We ran hybrid DFT (HSE06) on rhombohedral LiNa3K2Sb2 in No. 160 and found that its calculated minimum vertical gap between the valence and conduction bands is 1.59 eV.

When Lu2MgSe4 in R-3m is calculated with HSE06+D3, the calculated minimum vertical gap between the valence and conduction bands is 3.44 eV, the mass per unit volume is 6.88 g cm⁻³ and the ΔE vs. competing phases is 67 meV per atom.